RPBE ΔSCF on r2SCAN+rVV10 geometries gives a surface Ru atom (bonded to 6 Al and 4 Ru, and to C and O of the adsorbate; 0.1 Å above the adsorbate-free surface's top heavy atom) beside intact adsorbed acetic acid on bare RuAl(110) (coverage 1.00 per nm²) (remark: its lab check passed, but had no case like this) a Ru 3d5/2 core-level shift with respect to the substrate line of 0.43 eV.